First-principles data

formula; system; method; remark; quadrupole coupling C_Q of ¹⁷O [MHz]
amorphous InGaZnO4; "O atom (bonded to 3 In and 1 Ga; 2.98 Å from the defect) at interstitial H (charge -1; as H on metal; nearest metals Zn at 1.6 Å, In at 2.1 Å, Zn at 2.8 Å, In at 3.0 Å and Ga at 3.3 Å)"; HSE06 on r2SCAN geometries; "such values missed their lab check; a learned potential made the glass; usually not the lowest form at this charge"; 3.86